Calculated properties

1. strontiofluorite (strontium difluoride): HSE06+D3 calculated direct gap Eg^dir 9.22 eV